{"compound": "4H-SiC", "system": "substitutional Tc on the Si site, 4H polytype, charge 0, spin 1/2, on the quasi-cubic site of Si, about C1 symmetry, nucleus: Si with 4 C at 1.88 to 1.90 Å, 3.02 Å from the atom with the most spin", "method": "HSE06", "remark": "the isotropic part lacks core polarization", "isotropic HFCC of ²⁹Si [MHz]": -49.1, "anisotropic ²⁹Si hyperfine constant b (A∥ = a + 2b) [MHz]": -3.49}